Compound & Space group & System & Functional & Remark & Result \\
\hline
Ca1 Te2 & Pa$\bar{3}$ & $\mathrm{Se_{Te}}$, in the growth that favours it most & r²SCAN+rVV10 with HSE06 band edges & further charges may be stable & formation energy E$_{f}$ of the defect with charge 0 for a Fermi level at the top of the valence band 0.46 eV \\
Mo1 Te2 & P$\bar{6}$m2 & $\mathrm{Re_{Mo}}$, site 2h at 1/3 2/3 0.32, in the growth that favours it most & r²SCAN+rVV10 with HSE06 band edges & - & formation energy E$_{f}$ of the defect with charge +1 for a Fermi level at the top of the valence band 0.24 eV; formation energy E$_{f}$ of the defect with charge 0 for a Fermi level at the top of the valence band 1.08 eV; formation energy E$_{f}$ of the defect with charge -1 for a Fermi level at the top of the valence band 2.31 eV \\
K1 O2 Sc1 & R$\bar{3}$m & $\mathrm{C_{O}}$, in the growth that favours it most & r²SCAN with HSE06 band edges & further charges may be stable & formation energy E$_{f}$ of the defect with charge -2 for a Fermi level at the top of the valence band 11.59 eV \\
Ga2 Ge1 Te1 & I$\bar{4}$2d & $\mathrm{Ge_{i}}$, in the growth that favours it most & r²SCAN+rVV10 with HSE06 band edges & further charges may be stable & formation energy E$_{f}$ of the defect with charge +2 for a Fermi level at the top of the valence band 1.95 eV; formation energy E$_{f}$ of the defect with charge +1 for a Fermi level at the top of the valence band 2.79 eV; formation energy E$_{f}$ of the defect with charge 0 for a Fermi level at the top of the valence band 3.01 eV; formation energy E$_{f}$ of the defect with charge -1 for a Fermi level at the top of the valence band 3.89 eV; formation energy E$_{f}$ of the defect with charge -2 for a Fermi level at the top of the valence band 4.65 eV \\
Ga1 O6 Sr2 Ta1 & I4/m & $\mathrm{Si_{Ga}}$, in the growth that favours it most & r²SCAN with HSE06 band edges & further charges may be stable & formation energy E$_{f}$ of the defect with charge +1 for a Fermi level at the top of the valence band -2.36 eV; formation energy E$_{f}$ of the defect with charge 0 for a Fermi level at the top of the valence band 2.49 eV \\
In1 S6 Sc1 Y2 & R3 & $\mathrm{V_{In}}$, in the growth that favours it most & r²SCAN with HSE06 band edges & further charges may be stable & formation energy E$_{f}$ of the defect with charge +3 for a Fermi level at the top of the valence band 0.33 eV; formation energy E$_{f}$ of the defect with charge +2 for a Fermi level at the top of the valence band 1.00 eV; formation energy E$_{f}$ of the defect with charge +1 for a Fermi level at the top of the valence band 1.25 eV; formation energy E$_{f}$ of the defect with charge -1 for a Fermi level at the top of the valence band 3.51 eV; formation energy E$_{f}$ of the defect with charge -3 for a Fermi level at the top of the valence band 6.04 eV \\
F1 O3 Ta1 Zn1 & P$\bar{1}$ & $\mathrm{Cl_{O}}$, site 2i at 0.21 0.38 0.9, in the growth that favours it most & r²SCAN with HSE06 band edges & - & formation energy E$_{f}$ of the defect with charge +1 for a Fermi level at the top of the valence band -2.61 eV; formation energy E$_{f}$ of the defect with charge 0 for a Fermi level at the top of the valence band 2.26 eV; formation energy E$_{f}$ of the defect with charge -1 for a Fermi level at the top of the valence band 8.05 eV \\
LaGaTe2 & P21/m & Te vacancy, site 2e at 0.72 0.25 0.93, in the growth that favours it most & r²SCAN+rVV10 with HSE06 band edges & - & formation energy E$_{f}$ of the defect with charge -4 for a Fermi level at the top of the valence band 7.10 eV \\